| crystal | space group | theory | formation energy [eV atom⁻¹] |
|---|---|---|---|
| BaAuGaO4 | Pnna | r²SCAN | -1.7 |